With r2SCAN+rVV10, we obtain for MgCu₂Cl₆ in C2/m an E_form of -1.24 eV/atom. With DFT (LDA), we obtain for MnS₂ in P4₂/mnm (remark: doubtful: it includes the strain energy of another functional's geometry) an E_form of -0.57 eV/atom. As measured, MnS2 (Pa-3) has a formation enthalpy of -223.9 kJ/mol, or -0.7735 eV/atom (298 K). With r2SCAN+SOC, we obtain for RuIrCu2Al2 in Fmm2 an E_form of -0.09 eV/atom. With DFT-HSE06, we obtain for Mn₂Pt₃Ni₃ in Cm (remark: not the ground state) an E_form of -0.27 eV/atom. Calculations on Nb11Ru in Immm with PET-OMAD-S (machine-learned potential) yield an E_form of -0.07 eV/atom. Calculations on Pd2Bi in Cmc21 with DFT-PBEsol yield an E_form of -0.23 eV/atom. Calculations on PuSi₃ in P4/mmm with r2SCAN-L (remark: doubtful: it includes the strain energy of another functional's geometry) yield an E_form of -0.30 eV/atom. With optPBE-vdW, we obtain for LiSeAsO in Cm an E_form of -1.04 eV/atom.